First-principles data

compound	symmetry	system	method	density of states within about 0.4 eV of the Fermi level [states/eV per atom]
HfSe₃Te₃Zr₂	P3m1	neutral Te vacancy (site 2 of 3), 36-atom supercell	HSE06+D3(BJ)	0.214